DFT results

Y3Te2Se (I4/mmm), (100) surface, 8.4 Å film by LDA (remark: doubtful: it includes the strain energy of another functional's geometry) => surface formation energy 1.0 J m-2
omega-phase Ti, (10-11) slab, 11.4-Å-thick slab by PBEsol => WF 4.0 eV [lab value: Ti (P63/mmc): work function 4.33 eV (approximate)]
Cu4Ag4Al (Cm) by r2SCAN => mean interatomic distance between copper and its 12 nearest neighbouring atoms 2.723 Å
CrZrTaC3 (Imm2), (010) slab, 6.7-Å-thick slab by r2SCAN => average nearest-neighbour interatomic distance 2.160 Å, film thickness t from the outermost nuclear positions 4.546 Å, closest atom–atom distance 2.056 Å
Au (I4/mmm) by GAM => N(E) within ~0.4 eV of EF 0.267 states/eV per atom
AgAs2 (P2_1/c), (001) slab, 3.9-Å-thick slab by PET-OMat-S (machine-learned potential) => surface formation energy 0.5 J m-2
Y2Ir3Si5 (C2/c), Ga incorporated on the Si sublattice (GaSi) (site 3 of 3), 1 in every 20 substituted by SevenNet-0 (machine-learned potential) => energy of substitution 0.5 eV
Ba4CaNb3O12 (Im-3m), Ta incorporated on the Nb sublattice (TaNb), 1 in every 6 substituted by r²SCAN-L => N(E) within ~0.4 eV of EF 0.277 states/eV per atom